DFT results

A Si atom (bonded to 4 O at 1.59 to 1.77 Å; 2.9 Å from the defect's centre; 1.5 Å into the amorphous SiO2 from the Si/SiO2 interface at the channel's lower face) at an O vacancy (charge +2; 2.3 Å into the amorphous SiO2 from the SiO2/Hf0.5Zr0.5O2 interface nearest the channel's lower face) in a stack of Hf0.5Zr0.5O2-on-SiO2 dielectric stack on the (001) surface of silicon was studied in HSE (remark: one small model of the interface; includes a wider rearrangement of the stack; atoms move off their sites), where its q_Si (IAO, ground state) equals 1.82 e. a free-standing α-PbO2-type (Pbcn) GeO2(110) slab with 8 cation layers (Miller indices referred to a 4.3 × 5.3 × 4.8 Å cell, clean surface) was studied in one-shot HSE06 on r²SCAN+rVV10 orbitals and geometries (remark: not checked against measurements; the k-mesh can miss a band edge), where its ionization energy averaged over both surfaces equals 8.87 eV, its electron affinity referenced to the mean vacuum level of the two surfaces equals 5.22 eV and its calculated band gap (counting any surface states) equals 3.6 eV. Be/Hf co-doped rocksalt GaN with 16.7% Be and 16.7% Hf on the cation sites (fully relaxed Ga32Be8Hf8N48 supercell, one special quasi-random structure) was studied in r²SCAN+rVV10, where its CN_eff(N) equals 4.4 and its mean bond distance of N to its bonded neighbours equals 2.014 Å. The band of the antisymmetric Mo-C stretch of C bonded to Mo and O (3 modes per cell) at the reacting site after the step Mo(CO)6 → Mo(CO)5* + CO on (0001) face of beta-Si3N4 carrying 6.0 NH2 sites and 6.0 NH sites per nm² (A_cell = 1.5 nm²) was studied in r²SCAN+rVV10 (remark: such values missed their lab check in r2SCAN+rVV10; the product may have lower forms; less sure, as it couples to atoms that were held), where its intensity-weighted band centre (harmonic) equals 392 cm⁻¹ and its harmonic band position after H → D exchange equals 393 cm⁻¹. Within r²SCAN+rVV10, Na/Al co-doped rocksalt ZnO with 8.33% Na and 8.33% Al on the cation sites (fully relaxed Zn40Na4Al4O48 supercell, one special quasi-random structure) is found to have an average Bader charge per Zn atom of 1.33 e, an average Bader charge per Al atom of 2.58 e, an average Bader charge per Na atom of 0.85 e and an average Bader charge per O atom of -1.39 e. Within PBEsol on r²SCAN geometries, an Zn atom inserted into amorphous Ru70Ta30 (atom relaxed after insertion at the largest voids, unweighted mean over sites) (remark: not checked against measurements; a learned potential made the glass) is found to have a formation energy in the Zn-rich limit (bulk Zn reference) of 0.09 eV. Within detailed balance with unit sticking on rev-vdW-DF2, Al(CH3)I2 adsorbed on Al/Cu-terminated η2-CuAl (001) (b < c < a axis convention) (remark: this method missed its lab check on binding energies) is found to have a desorption rate constant at 200 °C, log10(k/s⁻¹) of -6.0, a desorption rate constant at 300 °C, log10(k/s⁻¹) of -1.9 and a desorption rate constant at 400 °C, log10(k/s⁻¹) of 0.9. Within r²SCAN+rVV10, layered hexagonal (held flat) AlN with Li on 4.17% of the cation sites and Hf on 8.33% of the cation sites (stress-free, one quasi-random Al42Hf4Li2N48 cell) (remark: not checked against measurements) is found to have a relative energy (wurtzite phase = 0) of 155.1 meV per formula unit.